ZrPtAl (space group P6₃/mmc) | DFT-PBEsol | cell volume per atom: 16.8 Å³/atom